First-principles data

1. Nb4Mn6NiBe (P-3m1), (10-10) surface, no spin: DFT (PBEsol) surface formation energy 3.46 J/m²
2. YFe2B2 (I4/mmm), (103) surface: r2SCAN meta-GGA surface formation energy 2.00 J/m²
3. BeGa2S4 (I-4), (100) surface: r2SCAN meta-GGA surface formation energy 0.62 J/m²
4. Cu2Sc3S3 (I4/mmm), (112) surface: r2SCAN meta-GGA (remark: perhaps lowered by a distortion) surface formation energy 0.54 J/m²
5. MgNi2Pd5 (P4/mmm), (112) surface: r2SCAN meta-GGA surface formation energy 1.44 J/m²
6. Bi2FeMoO7 (Cc), (31-1) surface: r²SCAN+rVV10 (remark: may be polar) surface formation energy 0.80 J/m²
7. MnTiN2 (P2/c), (10-1) surface: r2SCAN meta-GGA surface formation energy 1.03 J/m²
8. La2MoO6 (P2_1/c), (011) surface: r2SCAN meta-GGA surface formation energy 0.69 J/m²
9. Ti5Ni8Ga3 (Pm-3m), (321) surface, no spin: DFT (PBEsol) surface formation energy 2.07 J/m²
10. La4BiO4I (Cmmm), (311) surface: r2SCAN meta-GGA surface formation energy 0.64 J/m²
11. Fe3RhGe4 (R3), (01-12) surface: r2SCAN meta-GGA surface formation energy 1.03 J/m²
12. NaCu3Te2 (R3m), (11-20) surface: r²SCAN+rVV10 surface formation energy 0.43 J/m²
13. dimolybdenum nitride (Fd-3m), (110) surface: r2SCAN meta-GGA surface formation energy 2.52 J/m²
14. Tb6CrTe2 (P-62m), (11-20) surface: r2SCAN meta-GGA surface formation energy 0.84 J/m²
15. FeIr2Be (Fm-3m), (111) surface: r2SCAN meta-GGA surface formation energy 3.11 J/m²
16. GaTiSbO6 (P-42_1m), (100) surface: r2SCAN meta-GGA surface formation energy 1.26 J/m²
17. Mg5Ni3O8 (I4/mmm), (110) surface: r2SCAN meta-GGA surface formation energy 1.12 J/m²
18. V3CoNi2Si3 (Pnma), (001) surface: r2SCAN meta-GGA surface formation energy 2.71 J/m²
19. orthorhombic lanthanum iron oxide, (100) surface: r2SCAN meta-GGA surface formation energy 1.20 J/m²
20. Sr7Sc6TiO18 (R-3), (40-41) surface: r2SCAN meta-GGA surface formation energy 1.22 J/m²
21. strontium difluoride (Pnma), (100) surface: r2SCAN meta-GGA surface formation energy 0.64 J/m² [measured: SrF2 (fluorite, Fm-3m): surface energy 0.26 J/m² (controlled cleavage)]
22. germanium(IV) oxide (I4_1/amd), (213) surface: r2SCAN meta-GGA surface formation energy 1.14 J/m²
23. Al3SiBC4 (R3m), (0001) surface: r2SCAN meta-GGA (remark: may be polar) surface formation energy 1.82 J/m²
24. ScMgCF (P6_3mc), (20-21) surface: r2SCAN meta-GGA (remark: may be polar) surface formation energy 1.38 J/m²